Computed values

crystal & system & functional & remark & result \\
\hline
reaction Zn(C2H5)(acac)* → Zn(acac)* + C2H5* on Ru(0001) & acac: acetylacetonate & rev-vdW-DF2 & this method missed its lab check & energy barrier for the surface reaction from the adsorbed initial state 0.29 eV; transition-state energy referenced to the vapor-phase reactant -2.31 eV \\
elementary step CH$_2$CH* + * → CH$_2$C* + H* on Mo(321) & - & optB88-vdW//rev-vdW-DF2 & the same calculation in rev-vdW-DF2 missed its lab check & energy barrier for the surface reaction from the adsorbed initial state 0.40 eV \\